Calculated properties

DFT-PBE gives C15 TaCo2 (Fd-3m) an elastic shear modulus of 122.6 GPa and a Young's modulus of 316 GPa.
DFT-r2SCAN predicts that TaSbO4F2 (I212121) has a cell volume per atom of 18.0 Å³/atom.
DFT-r2SCAN gives Cs2CrSe2 (Immm) an E<sub>form</sub> of -1.12 eV/atom.
HSE06+D3 gives Bi<sub>3</sub>LuO<sub>4</sub>Se<sub>2</sub> (Cm, No. 8) a cell volume per atom of 17.1 Å³/atom.